Calculated properties

We ran PET-MAD-S 1.6 (machine-learned potential) on Li2Co3TaO8 in R-3m (+2% uniaxial strain along [0001]) and found that its average volume per atom is 10 A^3/atom. We ran MACE-MPA-0 (machine-learned potential) on TiSiO4 in P2 and found that its lowest q = 0 optical phonon frequency ν_opt (minus sign if imaginary) is -62.84 cm^-1.